Computed values

BaCrF4 (space group No. 12) was studied in r2SCAN+U, where its distance between the nearest chromium and fluorine atoms equals 1.96 Å and its distance between the nearest barium and fluorine atoms equals 2.64 Å.
Within r²SCAN, CrPt6Sn (space group P4/mmm) is found to have a net spin moment of 0.41 Bohr magnetons per atom.
Within r2SCAN shifted to the HSE06 gap, cubic potassium bismuthate (space group No. 201) is found to have a RI (long-wavelength limit) of 2.00, an electronic dielectric constant of 3.99, an optical constant n at 589 nm of 2.13, a direct absorption onset at α = 1 μm⁻¹ of 2.64 eV, a calculated energy difference ΔE (absorption onset minus band gap) of 0.56 eV and a direct absorption onset at α = 10 μm⁻¹ of 3.15 eV.
CsNi(SeO4)2 (space group No. 148) was studied in r2SCAN+U, where its spacing between the uppermost valence band and the next one of like spin equals 0.15 eV.